DFT results

BiAlO2S [P4mm] was studied in r²SCAN, where its static dielectric constant equals 27.9. ordered Mg0.25Zn0.75Se [#6] was studied in r2SCAN+D3(BJ)-ATM, where its static dielectric constant equals 8.6. Within PBEsol, InTaO4 [#12] (+1.5% uniaxial strain along [010], other dimensions held) is found to have a static dielectric constant of 17.5. CaHgF4 [#123] was studied in PBEsol, where its static dielectric constant equals 9.4.